{"formula": "Al4Te3SeAt4", "sg": "P1", "xc": "HSE06+D3(BJ)", "computed band gap [eV]": 1.88}
{"formula": "ScZrZn4Ga2", "sg": "P-6m2", "xc": "HSE06", "remark": "doubtful: it includes the strain energy of another functional's geometry", "formation energy [eV/atom]": -0.24}
{"formula": "CsLiZnS2", "sg": "I-4m2", "xc": "HSE06", "computed band gap [eV]": 3.71}
{"formula": "Rh2AlSi2", "sg": "P-3m1", "xc": "HSE06", "elastic constant C33 [GPa]": 381.9, "elastic constant C44 [GPa]": 49.97, "Poisson's ratio (Hill average)": 0.333, "longitudinal speed of sound in a polycrystal [km/s]": 6.435, "transverse speed of sound in a polycrystal [km/s]": 3.221, "elastic Debye temperature [K]": 444.2}
{"formula": "silicon phosphide (SiP)", "sg": "I4mm", "case": "at the lattice parameters of GeP", "xc": "PBEsol", "density of states within about 0.2 eV of the Fermi level [states/eV per atom]": 0.207, "mean Fermi velocity [10⁵ m/s]": 14.23, "Drude plasma energy (mean over directions) [eV]": 7.836, "Drude plasma energy (in the basal plane) [eV]": 9.332, "Drude plasma energy (along c) [eV]": 3.169, "resistivity times mean free path, ρλ (mean over directions) [10⁻¹⁶ Ω m²]": 11.27}
{"formula": "Ta2VMoGa2", "sg": "P-4m2", "case": "at the lattice parameters of Hf2VMoGa2", "xc": "HSE06", "lowest optical phonon at the zone centre (negative if imaginary) [cm⁻¹]": 40.96}
{"formula": "CsAlO2", "sg": "I41/amd", "xc": "M06-SX", "computed smallest direct gap [eV]": 6.824}
{"formula": "Sr2F2ClBr", "sg": "P4mm", "xc": "HLE16", "mean electronic relative permittivity": 2.526, "long-wavelength refractive index (mean over directions)": 1.589, "birefringence (extraordinary less ordinary index)": -0.030}
{"formula": "ordered In0.25Al0.75P", "sg": "Pmm2", "xc": "HSE06", "remark": "without LO-TO splitting", "highest zone-center phonon [cm-1]": 447}
{"formula": "Mg3HfZr2Ir3In3", "sg": "Imm2", "xc": "PBEsol", "remark": "doubtful", "hole mass (harmonic mean over directions) [m_e]": 0.561}
{"formula": "Mo4AlSiN2", "sg": "P-6m2", "xc": "PBEsol", "formation energy [eV/atom]": -0.28}
{"formula": "HfNb2VC4", "sg": "P4/mmm", "xc": "PBEsol+DMFT", "largest lasting moment of a d shell in the paramagnet [μB]": 0.361, "largest instantaneous moment of a d shell [μB]": 1.816, "mass enhancement of the quasiparticles": 1.216}
{"formula": "CaPS3", "sg": "R-3", "xc": "rVV10", "electron effective mass [m_e]": 0.92}
{"formula": "HfAg2Zn", "sg": "Fm-3m", "xc": "rVV10", "density of states within about 0.2 eV of the Fermi level [states/eV per atom]": 0.395, "mean Fermi velocity [10⁵ m/s]": 6.007, "shear modulus (Hill average) [GPa]": 20.13, "Young's modulus (Hill average) [GPa]": 56.96, "elastic constant C11 [GPa]": 115.4, "elastic constant C12 [GPa]": 109.7}
{"formula": "Cs2NaSbBr6", "sg": "Fm-3m", "xc": "MS-B86bl", "volume [Å³/atom]": 40.4}
{"formula": "AuGaSe2", "sg": "R-3m", "xc": "PET-OMat-S (machine-learned potential)", "volume [Å³/atom]": 24.9}
{"formula": "Nb3Mn", "sg": "Cmmm", "xc": "HSE03", "density of states within about 0.2 eV of the Fermi level [states/eV per atom]": 0.719, "mean Fermi velocity [10⁵ m/s]": 5.241}
{"formula": "cubic manganese hexafluorozirconate", "case": "biaxially strained by -1% in the (001) plane", "xc": "optB88-vdW+SOC", "magnetic moment [μB/atom]": 0.62}
{"formula": "AlBiS2", "sg": "P2/c", "xc": "PBEsol", "formation energy [eV/atom]": -0.81}
{"formula": "Ir3Ru", "sg": "P4/mmm", "xc": "r2SCAN", "resistivity times mean free path, ρλ (in the basal plane) [10⁻¹⁶ Ω m²]": 3.916, "resistivity times mean free path, ρλ (along c) [10⁻¹⁶ Ω m²]": 4.400}
{"formula": "In5AlP4As2", "sg": "P3m1", "xc": "PET-OMat-S (machine-learned potential)", "elastic constant C44 [GPa]": 26.83, "Poisson's ratio (Hill average)": 0.275, "Vickers hardness (empirical estimate) [GPa]": 4.590, "longitudinal speed of sound in a polycrystal [km/s]": 4.625, "transverse speed of sound in a polycrystal [km/s]": 2.577, "elastic Debye temperature [K]": 286.7}
{"formula": "La2AsSe", "sg": "P4/mmm", "xc": "PBEsol", "elastic constant C13 [GPa]": 19.87, "elastic constant C33 [GPa]": 191.5, "elastic constant C44 [GPa]": 24.99, "Poisson's ratio (Hill average)": 0.268, "longitudinal speed of sound in a polycrystal [km/s]": 4.510, "transverse speed of sound in a polycrystal [km/s]": 2.538}
{"formula": "TiTaNbAl9", "sg": "Fmm2", "xc": "PBEsol", "bulk modulus [GPa]": 128}
{"formula": "Co2AuCu", "sg": "P4/mmm", "xc": "PBEsol+DMFT", "largest lasting moment of a d shell in the paramagnet [μB]": 1.546, "largest instantaneous moment of a d shell [μB]": 1.829, "mass enhancement of the quasiparticles": 7.750}